Calculated properties

formula  space group  system  theory  ΔV_rel at a site remote from the fault plane [Å^3]
cubic gallium phosphide  F4̄3m, #216  In substituting for Ga at the (110) antiphase boundary, after a lateral shift from the ideal structure, charge state 0  r2SCAN (VASP)  9.5